Simulation summary

| crystal | symmetry | method | rms displacement of Cu along the a axis at 298 K [Å] | rms displacement of Cu along the b axis at 298 K [Å] | square root of the c-axis mean-square displacement (MSD) of Cu at 298 K [Å] | rms displacement of Co along the a axis at 298 K [Å] | rms displacement of Co along the b axis at 298 K [Å] | square root of the c-axis mean-square displacement (MSD) of Co at 298 K [Å] |
|---|---|---|---|---|---|---|---|---|
| CuCoF7 | Imma | r2SCAN+U | 0.072 | 0.078 | 0.129 | 0.090 | 0.090 | 0.123 |